DFT results

Crystal & Symmetry & System & Theory & Theoretical band gap [eV] \\
\hline
orthorhombic C5H3At2N & No. 42 & - & optB88-vdW & 2.39 \\
rhombohedral ordered Cd0.6Zn0.4Se0.8Te0.2 & No. 160 & - & HSE06 & 0.74 \\
monoclinic O7 Sr1 Ti2 Zr1 & No. 5 & fixed CaZrTi2O7 cell & B1WC & 5.31 \\
rhombohedral Ca1 P1 S3 & No. 148 & - & DD-RSH-CAM & 4.49 \\
rhombohedral Ag1 Co3 Ni2 Sb6 & No. 148 & - & HSE06 & 0.00 \\
Al3N2As & Cmc21 & - & DD-r2SCANH & 3.18 \\
monoclinic ordered Cu2ZrTe2.5S0.5 & No. 8 & +3% (001) biaxial strain & evGW@r2SCAN & 0.78 \\
trigonal Pb2 S1 Sn1 Te2 & No. 164 & - & HSE06 & 0.61 \\